crystal & functional & remark & standard deviation over samples of the activation energy of the defect's diffusivity (charge +1, 100 to 400 °C) [eV] \\
\hline
hydrogen interstitial defect in amorphous In-Ga-Zn oxide of metal composition In:Ga:Zn = 1:3:2 & HSE06 + transition-state theory with r²SCAN prefactors & a learned potential made the glass; the activation energy is too high, to judge by measurements & 0.16 \\
interstitial H in amorphous In-Si oxide (In:Si = 14:1) & DD-PBE0 + transition-state theory with r²SCAN prefactors & a learned potential made the glass; the activation energy is too high, to judge by measurements on In-Ga-Zn oxides & 0.12 \\